Calculated properties

Sc4AlBN6 (P3m1); MACE-MPA-0 (machine-learned potential); mean atomic volume 13 Å³ per atom
W2Ta3 (Fmmm), -2% uniaxial strain along [100]; PBEsol; mean atomic volume 17 Å³ per atom